Calculations on BeGa₂GeN₄ (#31) (partner: Ag(111), face: (0 1 0)) with r²SCAN+rVV10 yield a work of adhesion to Ag(111) by r2SCAN+rVV10 of 1.77 J/m².
Calculations on orthorhombic BeN₂Si (partner: Ag(111), face: (0 1 0)) with r²SCAN+rVV10 yield a work of adhesion to Ag(111) by r2SCAN+rVV10 of 1.10 J/m², a wetting ratio with Ag(111) by r2SCAN+rVV10 of 0.47 and an energy of the interface with Ag(111) by r2SCAN+rVV10 of 2.89 J/m².